The (10-10) surface of β-Ge3N4 in P63/m (13.9 Å film) was studied in LAK, where its ionization potential (IP) equals 7.18 eV.
the WMoAl2N4 (11-20) surface in P3m1, No. 156 (4.5-Å-thick slab) was studied in HSE06, where its theoretical direct band gap equals 0.598 eV.
the ZrCoGe (0 0 1) surface in P4/nmm, No. 129 (19.2-Å-thick slab) was studied in LDA (remark: doubtful: it includes the strain energy of another functional's geometry), where its surface formation energy equals 1.67 J m⁻².
Within HSE06, the Cs2ZrCl4Br2 (1 0 0) surface in C2/m, No. 12 (12.8-Å-thick slab) is found to have an ionization potential (IP) of 6.95 eV.
Sr2CaAl7 in P-4m2, No. 115 was studied in GGA-PBEsol, where its cell volume per atom equals 24.0 Å³/atom.
UCdO4 in R-3m, No. 166 was studied in RS-DDH, where its theoretical largest gap near EF equals 3.515 eV and its theoretical gap between the highest occupied and lowest unoccupied levels equals 3.515 eV.
RbHS in P2_1/m, No. 11 was studied in HSE06, where its cell volume per atom equals 27.2 Å³/atom.
Within GGA-PBEsol, a neutral carbon-site vacancy in Hf3GaC in Cmcm, No. 63 (supercell of 30 atoms) is found to have a N(E) within ~0.4 eV of EF of 0.623 states/eV per atom.
Within r²SCAN, a vanadium substitutional on titanium (6-fold site) in Ti3NiGe2Si2 in Pm, No. 6 (1 in every 12 substituted) is found to have a ΔE_sub of 0.51 eV.
A neutral sodium-site vacancy in Na2AgCl3 in I4/mmm, No. 139 (supercell of 30 atoms) was studied in HSE06 (remark: doubtful: a hybrid seldom loses a moment, so this one has probably kept a false state from its start), where its theoretical largest gap near EF equals 3.811 eV, its theoretical gap between the highest occupied and lowest unoccupied levels equals 0.000 eV, its total magnetization of the cell equals 0.000 Bohr magnetons and its largest atomic spin magnetic moment equals 0.000 Bohr magnetons.
A neutral arsenic-site vacancy (site 1 of 3) in In4Al2P3As3 in Pmm2, No. 25 (supercell of 24 atoms) was studied in HSE06, where its theoretical largest gap near EF equals 0.653 eV and its theoretical gap between the highest occupied and lowest unoccupied levels equals 0.000 eV.
ordered Cd0.625Hg0.375S in P3m1, No. 156 was studied in HSE06, where its theoretical largest gap near EF equals 1.246 eV and its theoretical gap between the highest occupied and lowest unoccupied levels equals 1.246 eV.